tetragonal Ca<sub>2</sub>ZnO<sub>2</sub>ClBr [I4mm] by vdW-DF-C09 -> mean electron effective mass 0.72 m_e
trigonal CdZn<sub>7</sub>S<sub>5</sub>Se<sub>3</sub> [P3m1] by PBEsol -> mean electron effective mass 0.14 m_e
CdIn2SnO6 [R-3] by LDA -> mean electron effective mass 0.19 m_e
monoclinic SnLa<sub>2</sub>TiO<sub>6</sub> [P2<sub>1</sub>/c] by PBEsol -> mean electron effective mass 0.69 m_e
Hf2CN4 [P-3m1] by PBEsol -> mean electron effective mass 1.06 m_e
rhombohedral Li<sub>3</sub>BaSr<sub>2</sub>P<sub>3</sub> [R32] by GAM -> mean electron effective mass 0.13 m_e
rhombohedral SrBi<sub>2</sub>In<sub>2</sub>O<sub>7</sub> [R32] by MS-PBEl -> mean electron effective mass 1.41 m_e
tetragonal CuMn<sub>2</sub>InS<sub>4</sub> [I-42m] by r2SCAN+rVV10 -> mean electron effective mass 0.35 m_e
tetragonal AgScSiSe<sub>4</sub> [I-4] by r²SCAN -> mean electron effective mass 0.79 m_e
monoclinic BeCdSe<sub>2</sub> [Cm] by r²SCAN -> mean electron effective mass 0.18 m_e
orthorhombic Li<sub>2</sub>MgCl<sub>4</sub> [Cmmm] by r²SCAN -> mean electron effective mass 0.41 m_e
orthorhombic SnGe<sub>2</sub>N<sub>4</sub> [Imma] by LDA -> mean electron effective mass 0.17 m_e
rhombohedral ZrTi<sub>3</sub>F<sub>8</sub> [R3m] by r2SCAN+D3(BJ) (remark: doubtful) -> mean electron effective mass 3.58 m_e
trigonal KScS<sub>2</sub> [P-3m1] by r²SCAN -> mean electron effective mass 0.85 m_e
monoclinic Ag<sub>2</sub>B<sub>2</sub>TeSe<sub>3</sub> [C2] by r²SCAN -> mean electron effective mass 0.27 m_e
trigonal Sn<sub>3</sub>S<sub>5</sub>Te [P31m] by rVV10 -> mean electron effective mass 0.34 m_e
Zn3AsBr3 [Pm] by LDA -> mean electron effective mass 0.16 m_e
rhombohedral Hf<sub>3</sub>SSe<sub>5</sub> [R3] by r2SCAN+D3(BJ) -> mean electron effective mass 0.51 m_e
Sr6SiO8 [Fm-3m] by r²SCAN -> mean electron effective mass 0.44 m_e
orthorhombic BeHgZnTe<sub>3</sub> [Imm2] by r²SCAN -> mean electron effective mass 0.11 m_e
rhombohedral Be<sub>2</sub>Zn<sub>5</sub>S<sub>4</sub>Se<sub>3</sub> [R3m] by PBEsol -> mean electron effective mass 0.19 m_e
trigonal YInW<sub>2</sub>O<sub>8</sub> [P-3m1] by r²SCAN (remark: doubtful) -> mean electron effective mass 1.30 m_e
orthorhombic GaAl<sub>3</sub>P<sub>3</sub>N [Pmm2] by HSE06 -> mean electron effective mass 0.24 m_e
orthorhombic Hf<sub>2</sub>N<sub>2</sub>Se [Immm] by WC (remark: doubtful) -> mean electron effective mass 0.41 m_e